First-principles data

According to HSE06, tetragonal intermetallic Ti2PtPd [P4/mmm, no. 123] has a theoretical band gap of 0.00 eV.

At the HISS level, tetragonal palladium silver sulfide Pd5AgS [P4/mmm, no. 123] shows a theoretical band gap of 0.00 eV.